First-principles data

Na₂PaTe₄Tl (No. 10) by r2SCAN+rVV10 -> mean Bader effective charge QB of Na 0.86 e, mean Bader effective charge QB of Tl 0.42 e, mean Bader effective charge QB of Pa 1.90 e, mean Bader effective charge QB of Te -1.01 e
BaCCuF₂O₃ (No. 176) by r²SCAN -> electron band mass 22.00 m₀